| formula | space group | functional | result |
|---|---|---|---|
| SrGaSbO | P63mc | r2SCAN | root-mean-square displacement of Sr along one axis at 0 K 0.043 Å; root-mean-square displacement of Ga along one axis at 0 K 0.043 Å; root-mean-square displacement of Sb along one axis at 0 K 0.038 Å; root-mean-square displacement of O along one axis at 0 K 0.061 Å |
| SrSb2O4 | C2/m | r2SCAN+rVV10 | formation energy -2.06 eV per atom |
| calcium oxide CaO3 | Aea2 | r2SCAN | maximum thickness-shear electromechanical coupling coefficient k² 15.3 %; maximum effective transverse piezoelectric coefficient e31,f 0.94 C m⁻²; maximum energy harvesting figure of merit 14.1 GPa |
| L12 YPd3 | Pm-3m | r2SCAN | electrical resistivity at 300 K 6.8 micro-ohm cm |